Calculated properties

crystal & space group & functional & remark & energy relative to the composition-weighted average of ScZnAlO4 and ScMgAlO4 in their Imma forms [meV/atom] \\
\hline
Sc2MgZnAl2O8 & Imm2 & GGA-PBE & doubtful: it includes the strain energy of another functional's geometry & -1.430 \\